cubic silver (Ag) in Fm3̄m, pair made of the vacancy and substitutional vanadium, ground-state configuration along the migration path by RPBE => solute local moment 2.9 Bohr magnetons, difference in total spin moment between the defective and perfect supercells, M(defect) − M(perfect) 3.8 Bohr magnetons
hcp cobalt, pair made of the vacancy and substitutional vanadium, ground-state configuration along the migration path by PBEsol => solute local moment -1.1 Bohr magnetons, difference in total spin moment between the defective and perfect supercells, M(defect) − M(perfect) -6.6 Bohr magnetons